the reaction CH2CCC* + O* → CHCCC* + OH* on Ru(0001) was studied in RPBE//rev-vdW-DF2 (remark: not checked against measurements), where its reaction energy with each species adsorbed separately equals 0.66 eV.
MoO2I2* + Al* → MoO2I* + AlI* on Mo(321) was studied in rev-vdW-DF2 (remark: this method puts whole depositions too far uphill), where its reaction energy with each species adsorbed separately equals 0.18 eV.